DFT results

DFT-r2SCAN predicts that a (010)-oriented surface of monoclinic strontium orthogermanate (Sr2GeO4) (space group P21/c, monoclinic) has a specific surface energy of 0.9 J/m2.
DFT-r2SCAN predicts that orthorhombic TiNbC (space group Imma, orthorhombic) has an atomic volume of 14 A^3/atom.
DFT-HSE06 predicts that orthorhombic YCrGeO5 (space group Pbam, orthorhombic) has a calculated band gap of 4.8 eV.
DFT-r2SCAN gives cubic BaScO3 (space group Pm-3m, cubic) a maximum local magnetic moment of 0.34 μ_B, a magnetization of 0.16 T, an unsigned degree of spin polarisation at EF of 100 % and an energy gain of the FM state over the most stable alternative spin configuration of 24 meV per magnetic atom.